Simulation summary

Q: What does r2SCAN+D3(BJ)-ATM give for ZrSn2S3Se3 (P3m1) (+1.5% uniaxial strain along [11-20])?
A: The energy relative to the unstrained cell is 1.899 meV/atom and the uniaxial stress, positive in tension is 1.621 GPa.

Task: estimate the PBEsol result for stannite Cu2ZnGeS4 ((001) biaxial strain, ε = -0.5%).
Answer: energy relative to the unstrained cell 0.285 meV/atom and mean in-plane stress, positive in tension -0.504 GPa

Task: estimate the WC result for Mg3ZnTe4 (P-43m) (+4.5% biaxial strain in the (111) plane, other dimensions held).
Answer: energy relative to the unstrained cell 35.02 meV/atom and mean in-plane stress, positive in tension 3.521 GPa

Q: What does r²SCAN give for Mg2Zn2S3Se (P3m1) (-1% uniaxial strain along [11-20])?
A: The energy relative to the unstrained cell is 0.492 meV/atom and the uniaxial stress, positive in tension is -0.720 GPa.

Task: estimate the r²SCAN result for Al3Ga2Sb2As3 (Cm) (under biaxial strain of +1% in the (001) plane, other dimensions fixed).
Answer: energy relative to the unstrained cell 2.428 meV/atom and mean in-plane stress, positive in tension 1.510 GPa

Task: estimate the PBEsol+D3(BJ) result for Mg2Zn2S3Te (R3m) (under biaxial strain of +1.5% in the (0001) plane, other dimensions fixed).
Answer: energy relative to the unstrained cell 4.068 meV/atom and mean in-plane stress, positive in tension 1.981 GPa

Task: estimate the rev-vdW-DF2 result for 3R-MoSe2 (uniaxial strain ∥ [0001]: -2.4%, transverse dimensions constant).
Answer: energy relative to the unstrained cell 2.195 meV/atom and uniaxial stress, positive in tension -1.351 GPa

Task: estimate the PET-OMAD-S (machine-learned potential) result for Nb2VRh (P4/mmm) ((001) biaxial strain, ε = +4.5%).
Answer: energy relative to the unstrained cell 54.04 meV/atom and mean in-plane stress, positive in tension 11.46 GPa

Q: What does r²SCAN give for anti-ReO3 Cu3N (-1.5% uniaxial deformation along [111])?
A: The energy relative to the unstrained cell is 0.528 meV/atom and the uniaxial stress, positive in tension is -0.818 GPa.

Q: What does MACE-MPA-0 (machine-learned potential) give for Sc6Bi2SbS3 (C2/m) (-0.8% uniaxial deformation along [010])?
A: The energy relative to the unstrained cell is 0.322 meV/atom and the uniaxial stress, positive in tension is -0.590 GPa.

Task: estimate the r2SCAN+SOC result for BaSrAl2Ga2O8 (P-3) (+1% biaxial strain in the (0001) plane, other dimensions held).
Answer: energy relative to the unstrained cell 2.397 meV/atom and mean in-plane stress, positive in tension 2.680 GPa

Task: estimate the PET-OMAD-S (machine-learned potential) result for Zn2Y2Cu2As3P (Cm) ((001) biaxial strain, ε = -2%).
Answer: energy relative to the unstrained cell 4.379 meV/atom and mean in-plane stress, positive in tension -1.995 GPa

Q: What does PBEsol give for Na3InI2Cl4 (P-1) ((001) biaxial strain, ε = +3%)?
A: The energy relative to the unstrained cell is 4.288 meV/atom and the mean in-plane stress, positive in tension is 0.744 GPa.

Task: estimate the PBEsol result for hexagonal Ga2S3 ((11-20) biaxial strain, ε = -1%).
Answer: energy relative to the unstrained cell 1.220 meV/atom and mean in-plane stress, positive in tension -0.930 GPa

Q: What does GFN1-xTB (tight binding) give for rhombohedral Bi2Se3 (+1.2% uniaxial deformation along [11-20])?
A: The energy relative to the unstrained cell is 0.577 meV/atom and the uniaxial stress, positive in tension is 0.593 GPa.

Task: estimate the PBEsol result for β-cristobalite-type GeO2 (I-42d) (+2% biaxial strain in the (001) plane).
Answer: energy relative to the unstrained cell 0.995 meV/atom and mean in-plane stress, positive in tension 0.645 GPa

Q: What does WC give for α-Li2O ((110) biaxial strain, ε = -3%)?
A: The energy relative to the unstrained cell is 9.159 meV/atom and the mean in-plane stress, positive in tension is -6.163 GPa.

Task: estimate the SevenNet-l3i5 (machine-learned potential) result for zinc-blende SiGe ((111) biaxial strain, ε = +1.5%).
Answer: energy relative to the unstrained cell 4.596 meV/atom and mean in-plane stress, positive in tension 2.196 GPa

Task: estimate the PBEsol result for B4P3Sb (Amm2) (uniaxial strain ∥ [001]: +1.5%, transverse dimensions constant).
Answer: energy relative to the unstrained cell 2.557 meV/atom and uniaxial stress, positive in tension 4.282 GPa

Q: What does PBEsol+D3 give for KLaS2 (R-3m) (-1.5% uniaxial deformation along [1-100])?
A: The energy relative to the unstrained cell is 1.295 meV/atom and the uniaxial stress, positive in tension is -0.985 GPa.

Task: estimate the rVV10 result for HfSn4S6Se4 (P3m1) (under biaxial strain of +1.5% in the (0001) plane, other dimensions fixed).
Answer: energy relative to the unstrained cell 4.670 meV/atom and mean in-plane stress, positive in tension 1.947 GPa

Task: estimate the r²SCAN result for AgCu2I4 (P-42m) ((001) biaxial strain, ε = -2.4%).
Answer: energy relative to the unstrained cell 3.320 meV/atom and mean in-plane stress, positive in tension -0.674 GPa

Task: estimate the PBEsol result for AcZn2PN4 (I-42m) ((100) biaxial strain, ε = +0.75%).
Answer: energy relative to the unstrained cell 0.983 meV/atom and mean in-plane stress, positive in tension 1.687 GPa

Task: estimate the r²SCAN result for GaO (Imm2) (+1% uniaxial strain along [010], other dimensions held).
Answer: energy relative to the unstrained cell 0.543 meV/atom and uniaxial stress, positive in tension 1.138 GPa